- Si2N2O (Cmc21), B on Si's site next to O on N's site, charge 0, C1 symmetry: HSE06 at r2SCAN's lattice B–O bond length at the defect 1.380 Å, mean O–Si distance (defect O to 2 Si neighbours) 1.642 Å
- wurtzite BeO (P63mc), B on Be's site next to B on Be's site, charge -2, C1 symmetry: RPBE at r2SCAN's lattice minimum B-O bond distance at the defect site 1.401 Å, 2nd smallest bond length r(B–O) at the defect centre 1.448 Å